DFT results

| Crystal | Space group | System | Theory | Remark | Result |
|---|---|---|---|---|---|
| ordered Sr0.75Ca0.25S | Cmmm, #65 | - | r2SCAN+D3(BJ)-ATM | - | highest zone-centre vibration of the computed cell 268.0 cm⁻¹ |
| KAlSeS | C2, #5 | - | r²SCAN | - | highest zone-centre vibration of the computed cell 503.6 cm⁻¹ |
| Bi3SbO8 | P-1 | - | r²SCAN | - | highest zone-centre vibration of the computed cell 726.5 cm⁻¹; energy of mixing from BiO2 and SbO2 in the C2/c structure -106.1 meV/atom |
| Rb2CrF5 | P4/mmm, #123 | +1.5% biaxial strain in the (001) plane | r²SCAN | - | highest zone-centre vibration of the computed cell 619.2 cm⁻¹; largest spin moment on one atom 2.526 μB; energy relative to the unstrained cell 1.181 meV/atom; mean in-plane stress, positive in tension 0.658 GPa |
| Sr2Pb4Sb3As | Cm | - | r²SCAN | - | highest zone-centre vibration of the computed cell 153.3 cm⁻¹ |
| Cu3SbTe4 | P-43m, #215 | - | GGA-PBEsol | - | highest zone-centre vibration of the computed cell 188.4 cm⁻¹; Poisson's ratio (Hill average) 0.367; longitudinal speed of sound in a polycrystal 3.569 km/s; transverse speed of sound in a polycrystal 1.635 km/s; elastic Debye temperature 182.5 K |
| nickel carbodiimide (NiCN2) | P-6m2, #187 | at 4 GPa | r²SCAN | - | highest zone-centre vibration of the computed cell 2223 cm⁻¹; largest spin moment on one atom 1.527 μB |
| fergusonite lutetium tantalate | C2/c, #15 | - | r²SCAN | - | highest zone-centre vibration of the computed cell 824.2 cm⁻¹ |
| YLuCo2 | Pm | - | SevenNet-l3i5 (machine-learned potential) | - | highest zone-centre vibration of the computed cell 194.9 cm⁻¹; energy of mixing from YCo and LuCo in the Cmcm structure 4.320 meV/atom |
| ScCoPtAg | Pmmm, #47 | - | HSE | doubtful | highest zone-centre vibration of the computed cell 247.6 cm⁻¹ |
| Li2MgGeSe2S2 | C2, #5 | - | r²SCAN | - | highest zone-centre vibration of the computed cell 385.2 cm⁻¹; energy of mixing from Li2MgGeS4 and Li2MgGeSe4 in the I-4 structure 4.949 meV/atom |
| lithium tantalate (LiTaO3) | Pm-3m, #221 | - | GGA-PBEsol | - | highest zone-centre vibration of the computed cell 995.2 cm⁻¹ |
| zinc-blende GaN | F-43m | - | r²SCAN | - | highest zone-centre vibration of the computed cell 686.4 cm⁻¹ |
| Cu2ZnSnSeS3 | Cm, #8 | - | r²SCAN | - | highest zone-centre vibration of the computed cell 317.8 cm⁻¹; energy of mixing from Cu2ZnSnS4 and Cu2ZnSnSe4 in the P-42m structure 4.901 meV/atom |
| elpasolite K2NaInF6 | - | - | PET-MAD-S 1.6 (machine-learned potential) | - | highest zone-centre vibration of the computed cell 536.0 cm⁻¹ |
| rhombohedral nickel trifluoride | R-3c, #167 | - | HSEsol | doubtful: the cell's symmetry or starting geometry may have kept it from a lower structure | highest zone-centre vibration of the computed cell 797.8 cm⁻¹ |
| Mn3HgTe4 | P1 | +3% uniaxial strain along [010] | GGA-PBEsol | - | highest zone-centre vibration of the computed cell 203.2 cm⁻¹; largest spin moment on one atom 4.196 μB; energy relative to the unstrained cell 3.813 meV/atom; uniaxial stress, positive in tension 1.379 GPa |
| CsKPtC2 | P3m1, #156 | - | PET-OMat-S (machine-learned potential) | - | highest zone-centre vibration of the computed cell 1800 cm⁻¹ |
| KSeO4 | P-1, #2 | - | r²SCAN | - | highest zone-centre vibration of the computed cell 962.7 cm⁻¹ |
| germanium ditelluride (GeTe2) | I4/mcm, #140 | - | HSE | - | highest zone-centre vibration of the computed cell 180.0 cm⁻¹ |
| Si6Ge5C | P31m | - | GFN1-xTB (tight binding) | - | highest zone-centre vibration of the computed cell 524.7 cm⁻¹; energy of mixing from SiC and SiGe in the P63mc structure 36.63 meV/atom |
| RbBeBr2Cl | Cmc21 | - | GGA-PBEsol | - | highest zone-centre vibration of the computed cell 566.6 cm⁻¹; energy of mixing from RbBeCl3 and RbBeBr3 in the Cmc21 structure -1.108 meV/atom |
| Cs4H4S2TeSe | Cm | - | PET-MAD-S 1.6 (machine-learned potential) | - | highest zone-centre vibration of the computed cell 2633 cm⁻¹; energy of mixing from Cs2H2SSe and Cs2H2STe in the Pm structure 1.289 meV/atom |
| NbVAu2Al2 | C2/m, #12 | - | MACE-MPA-0 (machine-learned potential) | - | highest zone-centre vibration of the computed cell 265.5 cm⁻¹; energy of mixing from NbAuAl and VAuAl in the P63/mmc structure -10.44 meV/atom |
| yttrium(III) bromide (YBr3) | C2/m, #12 | - | rVV10 | - | highest zone-centre vibration of the computed cell 211.0 cm⁻¹ |
| lead(IV) sulfide (PbS2) | Pnnm, #58 | - | WC | - | highest zone-centre vibration of the computed cell 474.9 cm⁻¹ |
| SnGe | F-43m | - | GFN1-xTB (tight binding) | - | highest zone-centre vibration of the computed cell 229.2 cm⁻¹ |
| BeHg3Te4 | I-42m, #121 | - | GAM | - | highest zone-centre vibration of the computed cell 383.4 cm⁻¹ |
| K4AuICl2 | P2/m | - | r²SCAN | - | highest zone-centre vibration of the computed cell 151.3 cm⁻¹ |
| SrPdH4 | Immm, #71 | - | r²SCAN | - | highest zone-centre vibration of the computed cell 1962 cm⁻¹ |
| Ag2H6N2IBr | Pm, #6 | - | r²SCAN | - | highest zone-centre vibration of the computed cell 3509 cm⁻¹; energy of mixing from AgH3NBr and AgH3NI in the P21/m structure 3.432 meV/atom |
| CuAuSn2Sb2 | P-4m2, #115 | - | r²SCAN | doubtful | highest zone-centre vibration of the computed cell 128.6 cm⁻¹ |